We ran PBEsol+DMFT on Fe4RuCoAl6 (Cmmm, No. 65) and found that its maximum dynamically screened moment of a d shell in the paramagnetic state is 1.274 Bohr magnetons, its largest equal-time local magnetic moment of any d shell is 2.014 Bohr magnetons and its mass enhancement m*/m is 2.316.
We ran PBEsol+DMFT on Fe2PdNi5 (Pbam, No. 55) and found that its maximum dynamically screened moment of a d shell in the paramagnetic state is 2.649 Bohr magnetons and its largest equal-time local magnetic moment of any d shell is 2.832 Bohr magnetons.